Computed values

With transition-state theory on optB88-vdW//r²SCAN+rVV10 (no better than guessing on published processes), we obtain for the initial uptake of (2,4-dimethylpentadienyl)(ethylcyclopentadienyl)ruthenium after the inhibitor aniline (100 Pa; a full layer wherever it stays) on clean ruthenium (0001) versus OH-terminated amorphous SiO2 (4.1 OH/nm²) (at 10 Pa precursor) (remark: r2SCAN+rVV10 missed its lab check on sticking probabilities; first steps on ideal surfaces, not a film's selectivity; one patch of a glass that a learned potential made; the limits are for a further step that takes 1 s or no time; the slab has a lower form; this approach missed its lab check on selectivity; uptake on Ru(0001) may be too high; uptake on SiO2 is rough) a lower bound on the uptake rate on Ru(0001) relative to that on SiO2 at 150 °C, as log10 of 0.0 and an upper bound of log_10(r_Ru(0001)/r_SiO2), r = uptake rate, at 150 °C of 4.3.